First-principles data

BaCd2K2Te4 (C2/m, No. 12), (010) surface plane, 6.9 Å thick film by PBEsol => conduction band minimum below the vacuum level 3.1 eV
Mo3VS5Se3 (P3m1), neutral Se interstitial, 36-atom cell by r2SCAN => DOS near EF (about ±0.4 eV) 0.130 states/eV per atom, degree of spin polarisation around EF -43.24 %, total magnetic moment per cell 2.479 μB, highest spin moment of any atom 0.826 μB
Ge2IrMo2Ni (P-4m2, No. 115), (001) surface plane, 6.3 Å thick film by r2SCAN => mean distance to the closest neighbouring atom 2.622 Å, slab thickness d between the centres of the outermost atoms 4.050 Å, separation of the closest pair of atoms 2.620 Å
Al12Mn (Im-3, No. 204), silver incorporated on the manganese sublattice (Ag_Mn), 1-in-4 replacement by SevenNet-l3i5 (machine-learned potential) => energy of substitution 2.1 eV
polonium(IV) iodide (PoI4) (P-1, No. 2), selenium incorporated on the iodine sublattice (Se_I) (2-fold site), 1-in-24 replacement by HSE06+D3(BJ) => theoretical energy separation between the highest filled and lowest empty states 1.350 eV, total magnetic moment per cell 1 μB, highest spin moment of any atom 0.434 μB
As5GaIn5P (Cm, No. 8) by HSE06 (remark: doubtful: it includes the strain energy of another functional's geometry) => mixing enthalpy with respect to Cm Ga6PAs5 and Cm In6PAs5 8.377 meV atom⁻¹
TiNi2Al5 (P2/m), In substituting for Al (site 3 of 4), 1 in 20 by LDA => DOS near EF (about ±0.4 eV) 0.626 states/eV per atom
Pt5RuTi2 (Pbam, No. 55), neutral titanium-on-platinum antisite defect (Ti_Pt) (site 3 of 3), 32 atoms/cell by r2SCAN => average outward displacement of the defect's nearest neighbors 0.000 Å, largest displacement of a host atom 0.154 Å